When the reaction RuCpEt(CO)2 → Ru(C5H5)(CO)2* + Et* (RuCpEt(CO)2 = dicarbonyl(cyclopentadienyl)(ethyl)ruthenium) at a full inhibitor layer of bis(dimethylamino)dimethylsilane (bound by SiMe2(NMe2)2 → SiC4H12N* + C2H6N*; 1.1 per nm²), less one molecule per cell, on TiN(100) (clean surface) (1.78 nm² supercell) is calculated with rev-vdW-DF2//r2SCAN+rVV10 (remark: not checked against measurements; its electronic state is in doubt), the apparent activation energy relative to the separated reactants is -0.06 eV, the Ea from the adsorbed state is 0.75 eV and the ETS(inhibited) − ETS(uninhibited), each at its best site is 0.00 eV.
When the reaction MoO2Br2 → MoO2Br* + Br* at a full inhibitor layer of bis(dimethylamino)dimethylsilane (bound by SiMe2(NMe2)2 → SiC4H12N* + C2H6N*; 1.3 per nm²), less one molecule per cell, on clean tungsten (110) surface (1.48 nm² supercell) is calculated with r2SCAN+rVV10 (remark: not checked against measurements; an unconfirmed saddle; other bonds change too), the apparent activation energy relative to the separated reactants is -4.84 eV and the ETS(inhibited) − ETS(uninhibited), each at its best site is 0.72 eV.
We ran r2SCAN+rVV10 on the reaction [C8H17S]* + HfCl4 → Cl* + [C8H17S]HfCl3 at a full inhibitor layer of 1-octanethiol (bound by OctSH → C8H17S* + ½ H2; 5.7 per nm²), less one molecule per cell, on clean ruthenium (0001) surface (1.57 nm² supercell) (remark: not checked against measurements; from a constrained structure, not a true saddle; the products lie above the transition state; the reference layer relaxed to a lower form; the top may be a constrained point on the way into the layer) and found that its apparent activation energy relative to the separated reactants is 0.66 eV.
We ran r2SCAN+rVV10 on the reaction O-H* + Hf(OiPr)4 → O-Hf(OiPr)3* + iPrOH (Hf(OiPr)4 = tetraisopropoxohafnium) at a full inhibitor layer of bis(dimethylamino)dimethylsilane (bound by SiMe2(NMe2)2 + H* → SiC4H12N* + C2H7N; 1.7 per nm²), less one molecule per cell, on amorphous HfO2 with 6.7 OH per nm² (1.19 nm² cell) (remark: not checked against measurements; one patch of a glass that a learned potential made) and found that its apparent activation energy relative to the separated reactants is -1.51 eV, its ETS(inhibited) − ETS(uninhibited), each at its best site is 1.17 eV, its reaction energy from the separated reactants to the adsorbed products is -2.16 eV and its overall energy change of reaction from isolated reactants to isolated products is -1.37 eV.
When the reaction C2F3O2* + H2O → CF3COOH + OH* at a full inhibitor layer of CF3COOH (bound by CF3COOH → C2O2F3* + ½ H2; 6.1 per nm²) on clean copper (111) surface (1.48 nm² supercell) is calculated with optB88-vdW//r2SCAN+rVV10 (remark: r2SCAN+rVV10 missed its lab check on layers' densities and losses), the apparent activation energy relative to the separated reactants is -0.05 eV, the reaction energy from the separated reactants to the adsorbed products is -0.32 eV, the overall energy change of reaction from isolated reactants to isolated products is 0.67 eV and the energy cost of desorbing the volatile by-product is 0.99 eV.
We ran HSE06-D3(BJ)//r2SCAN+rVV10 on the reaction O-H* + Si(NCO)4 → O-Si(NCO)3* + HNCO at a full inhibitor layer of (dimethylamino)trimethylsilane (bound by SiMe3(NMe2) + H* → SiC3H9* + C2H7N; 0.7 per nm²) on methylated a-SiO2 slab modeling SiOCH, bearing 2.8 Si-CH3 groups and 1.4 OH groups per nm² (1.45 nm² supercell) (remark: not checked against measurements; one patch of a glass that a learned potential made; the slab may have a lower form) and found that its apparent activation energy relative to the separated reactants is 1.06 eV, its Ea from the adsorbed state is 1.91 eV, its ETS(inhibited) − ETS(uninhibited), each at its best site is 0.59 eV, its reaction energy from the separated reactants to the adsorbed products is -0.64 eV and its overall energy change of reaction from isolated reactants to isolated products is -0.26 eV.